DFT results

We ran r2SCAN meta-GGA on an O atom (bonded to 1 In and 2 Zn; 3.60 Å from the defect) at an O vacancy (charge 0; the missing O was bonded to 1 In, 1 Ga and 1 Zn; nearest metals In at 1.7 Å, Ga at 1.7 Å, Zn at 2.4 Å, Ga at 3.0 Å and Zn at 3.7 Å) in low-density a-InGaZnO4 (ρ = 4.75 g/cm³) (remark: not checked against measurements; a learned potential made the glass; with the core hole its sign may differ) and found that its initial-state O 1s core-level binding energy shift relative to the O average in the defect-free film is -0.45 eV and its initial-state O 1s core-level binding energy shift relative to the same atom in the defect-free structure is 0.18 eV.